Computed values

YScS3 (Pnma, no. 62)
functional: HSEsol
calculated energy band gap: 2.6 eV